formula & symmetry & case & theory & remark & result \\
\hline
TiTaO4 & P21/c & neutral O vacancy (next to 1 Ta and 2 Ti), 36-atom cell & DFT-HSE06 & - & density of states within about 0.4 eV of the Fermi level 0.024 states/eV per atom; spin polarisation near the Fermi level 36.57 %; net spin moment of the cell 4 μB; largest spin moment on one atom 0.749 μB \\
Al2SiSe & No. 122 & - & MACE-MPA-0 (machine-learned potential) & - & bulk modulus 72 GPa \\
FePd2Au & P4/mmm & (110) surface, 3.9 Å film & PBEsol+SOC & - & density of states within about 0.2 eV of the Fermi level 0.900 states/eV per atom; largest spin moment on one atom 3.168 μB; largest orbital moment on one atom, in size 0.057 μB \\
Na2PtSe2 & No. 36 & (100) surface, slab thickness = 3.7 Å & DFT-PBEsol & - & ionization potential 4.10 eV \\
KCuSe & No. 194 & (11-20) surface, slab thickness = 8.2 Å & DFT-HSE06 & - & calculated smallest direct gap 2.415 eV \\
Zn2BiVO6 & No. 2 & Ge_Bi, on 1 of 4 sublattice sites & DFT-PBEsol & - & substitution energy 0.86 eV \\
NbWRuCo5 & No. 25 & W_Nb⁰, 32-atom simulation cell, with respect to the elemental phases & DFT-PBEsol & - & defect formation energy 0.46 eV \\
Au2SbTe & No. 166 & (11-20) surface, slab thickness = 8.1 Å & DFT-HSE06 & - & work function 4.82 eV \\
V8Cr & No. 139 & (101) surface, slab thickness = 5.6 Å & DFT (LDA) & doubtful: it includes the strain energy of another functional's geometry & surface energy 3.20 J/m² \\
Y2Cu3Al2 & No. 12 & - & DFT-HSE06 & - & energy of formation -0.38 eV per atom \\
Hf3ZrCN2 & No. 160 & - & DFT-PBEsol & - & volume 13.4 Å³ per atom \\
MnFe3N4 & I-42m & Co substituting for Mn, 1 in 4 & PBEsol+DMFT & - & largest lasting moment of a d shell in the paramagnet 0.975 μB; largest instantaneous moment of a d shell 2.151 μB \\
Mg2SeI2 & - & two-dimensional (2D) nanosheet & DFT-HSE06 & - & electron affinity 3.29 eV \\
CoPd2 & No. 12 & (100) surface, slab thickness = 14.5 Å & DFT-PBEsol & - & calculated band gap 0.00 eV \\
SnPt2STe4Se & No. 8 & - & HSE06+D3(BJ) & doubtful: it includes the strain energy of another functional's geometry & energy of mixing from SnPt2SSe5 and SnPt2STe5 in the Cm structure 0.943 meV/atom \\
Fr2PdF4 & P4/mmm & Al substituting for Pd, 1 in 4 & DFT-PBEsol & - & net spin moment of the cell 1 μB; largest spin moment on one atom 0.267 μB \\
Ti3Al & No. 139 & (100) surface, slab thickness = 7.9 Å & DFT-PBEsol & - & density of states within about 0.2 eV of the Fermi level 1.305 states/eV per atom \\
MoPt & No. 123 & (101) surface, slab thickness = 11.3 Å & DFT-HSE06 & - & density of states within about 0.2 eV of the Fermi level 0.720 states/eV per atom \\
Cs3YF6 & P-1 & neutral F vacancy (site 3 of 3), 30-atom cell & DFT-r2SCAN & doubtful: the result may have an error that comes from the set-up or the analysis & largest spin moment on one atom 0.048 μB \\
Lu2Sc4Zn5Si & No. 12 & - & MACE-MPA-0 (machine-learned potential) & - & transverse speed of sound in a polycrystal 2.421 km/s; elastic Debye temperature 299.3 K \\
Pb2HfTiO6 & No. 8 & Pb_i⁰, 30-atom simulation cell, with respect to the elemental phases & DFT-PBEsol & doubtful: the cell, or its vacuum, may be too small for this result & defect formation energy 6.24 eV \\
Ag3Zn2F8 & No. 12 & (110) surface, slab thickness = 11.1 Å & DFT-HSE06 & - & ionization potential 8.14 eV \\
RbCl2F & No. 8 & (010) surface, slab thickness = 11.5 Å & DFT-HSE06 & - & ionization potential 7.16 eV \\
Mg2Sn2GeO8 & C2/m & Ga substituting for Sn, 1 in 4 & DFT-r2SCAN & - & net spin moment of the cell 1 μB; largest spin moment on one atom 0.571 μB \\
In3AlAs2Sb2 & No. 8 & Sn_Sb (site 3 of 4), on 1 of 8 sublattice sites & PET-MAD-S 1.6 (machine-learned potential) & - & substitution energy 1.03 eV \\
BaGa4 & No. 139 & Ge_Ga (4-fold site), on 1 of 20 sublattice sites & DFT-HSE06 & - & density of states within about 0.4 eV of the Fermi level 0.217 states/eV per atom \\
InSbTe4 & C2/m & (010) surface, 8.6 Å film & DFT-r2SCAN & - & work function 4.98 eV \\
LaCdInGaAl4 & No. 99 & - & rSCAN & - & density of states within about 0.4 eV of the Fermi level 0.342 states/eV per atom \\
BaZnGe3 & No. 107 & (100) surface, slab thickness = 7.1 Å & BLYP & - & work function 2.83 eV \\
FrRb2Br3 & No. 164 & - & PET-MAD-S 1.6 (machine-learned potential) & - & elastic constant C44 8.15 GPa; Poisson's ratio (Hill average) 0.303; longitudinal speed of sound in a polycrystal 2.111 km/s; transverse speed of sound in a polycrystal 1.121 km/s; elastic Debye temperature 104.8 K \\
Zn3TaNb2F18 & No. 71 & - & BEEF-vdW & doubtful: it includes the strain energy of another functional's geometry & energy of mixing from ZnNbF6 and ZnTaF6 in the Fm-3m structure -7.927 meV/atom \\
TiHf2NbC4 & R3m & - & DFT-r2SCAN & - & lattice constant a 3.205 Å; lattice constant c 31.27 Å; density 9.776 g/cm³; mean distance to the nearest neighbour 2.249 Å; shortest distance between two atoms 2.220 Å \\